β-gallium oxide, As_Ga, Ga site, CN = 4 (O), d_avg = 1.84 Å, M = 0 μB (q = +2), 1 μB (q = +1) / HSE06 (remark: one charge is never the lowest (negative U)) / mass-weighted displacement ΔQ between the charge states (+2/+1): 3.02 amu^½ Å / largest displacement of an atom between the charge states (+2/+1): 0.33 Å